First-principles data

When a bilayer of α-In2Se3 (fourfold side up) on α-In2Se3 (fourfold side down) midway between AbBcA BaCcB and AbBcA CbAaC stacking (layers pressed together at 2 GPa, registry given from bottom to top, anions as capital letters) is calculated with rev-vdW-DF2 (remark: not checked against measurements; a layer's own planes slip at some shifts, so it may keep its form only by symmetry; sensitive to the choice of valence shells), the energy (enthalpy) relative to AbBcA BaCcB stacking is 47.44 meV per unit cell and the interlayer spacing between the facing atomic planes is 2.763 Å.